DFT results

compound & space group & method & remark & result \\
\hline
ZnCd$_{4}$Mg$_{2}$S$_{7}$ & R3m & DFT (PBEsol) & - & direction-averaged hole mass m$_{h}$ (harmonic mean) 0.481 m_e; Voigt–Reuss–Hill shear modulus 18.88 GPa; modulus of elasticity (Hill average) 51.39 GPa; C$_{11}$ 91.89 GPa; C$_{12}$ 47.90 GPa \\
Fr2AsOCl3F2 & Cm & r²SCAN+D3(BJ) & doubtful & direction-averaged hole mass m$_{h}$ (harmonic mean) 5.763 m_e \\
V$_{2}$SrO$_{6}$ & C2/m & PBEsol+U & doubtful & direction-averaged hole mass m$_{h}$ (harmonic mean) 7.274 m_e \\
PbAgBaNaSe$_{4}$ & I-4 & DFT (PBEsol) & doubtful: the gap is so narrow that the bands may be inverted & direction-averaged hole mass m$_{h}$ (harmonic mean) 1.175 m_e \\
Mg$_{2}$AsN$_{3}$ & Cmc2$_{1}$ & DFT-LDA & - & direction-averaged hole mass m$_{h}$ (harmonic mean) 1.277 m_e; Voigt–Reuss–Hill shear modulus 73.31 GPa; modulus of elasticity (Hill average) 188.2 GPa; Poisson's ratio (Voigt–Reuss–Hill average) 0.283; polycrystalline P-wave velocity 7.884 km/s \\
Sr2MnZnO2S2 & Cm & DFT (PBEsol) & - & direction-averaged hole mass m$_{h}$ (harmonic mean) 5.349 m_e; Voigt–Reuss–Hill shear modulus 30.67 GPa; modulus of elasticity (Hill average) 79.93 GPa; maximum site-projected spin moment 3.559 μB; Poisson's ratio (Voigt–Reuss–Hill average) 0.303; polycrystalline P-wave velocity 4.999 km/s \\
SnSc$_{2}$ZnN$_{4}$ & I-4 & mBJ & doubtful & direction-averaged hole mass m$_{h}$ (harmonic mean) 2.748 m_e \\
Na2ScSbS4 & P2/m & r2SCAN meta-GGA & doubtful & direction-averaged hole mass m$_{h}$ (harmonic mean) 0.781 m_e \\
AgRbSe & P4/nmm & DFT (PBEsol) & doubtful & direction-averaged hole mass m$_{h}$ (harmonic mean) 0.685 m_e \\
Al3Ga2N4P & Imm2 & HSE06 hybrid DFT & doubtful & direction-averaged hole mass m$_{h}$ (harmonic mean) 0.385 m_e \\
WCaSr$_{2}$O$_{6}$ & C2/m & DFT (PBEsol) & - & direction-averaged hole mass m$_{h}$ (harmonic mean) 2.895 m_e; Voigt–Reuss–Hill shear modulus 53.34 GPa; modulus of elasticity (Hill average) 140.0 GPa; highest Gamma-point phonon wavenumber of the calculated cell 811.7 cm^-1; Poisson's ratio (Voigt–Reuss–Hill average) 0.312; polycrystalline P-wave velocity 5.703 km/s \\
AlZn$_{2}$PN$_{4}$ & I-4 & r2SCAN meta-GGA & - & direction-averaged hole mass m$_{h}$ (harmonic mean) 1.159 m_e \\
HgCd3Se2Te2 & Cmm2 & r2SCAN meta-GGA & - & direction-averaged hole mass m$_{h}$ (harmonic mean) 0.147 m_e \\
NbIn$_{2}$CsTe$_{4}$ & I-42m & r2SCAN meta-GGA & - & direction-averaged hole mass m$_{h}$ (harmonic mean) 0.451 m_e; highest Gamma-point phonon wavenumber of the calculated cell 266.4 cm^-1 \\
BaSrTa$_{2}$N$_{2}$O$_{4}$ & I4mm, #107 & r²SCAN+D3(BJ)-ATM & - & direction-averaged hole mass m$_{h}$ (harmonic mean) 0.515 m_e; highest Gamma-point phonon wavenumber of the calculated cell 943.0 cm^-1 \\
AlVO4 & Cmcm & DFT-LDA & - & direction-averaged hole mass m$_{h}$ (harmonic mean) 1.831 m_e \\